rev-vdW-DF2//r2SCAN+rVV10 run on a-HfO2 (6.7 OH/nm²), reaction MoOCl4 → MoOCl4* (in which the surface's O-H bond parts), in-plane cell area 1.19 nm² (remark: r2SCAN+rVV10 missed its lab check on barriers; a structure isn't fully relaxed; includes a rearrangement of the surface; its electronic state is in doubt; one patch of a glass that a learned potential made; other bonds change too) finished: reaction barrier from the adsorbed state = 1.61 eV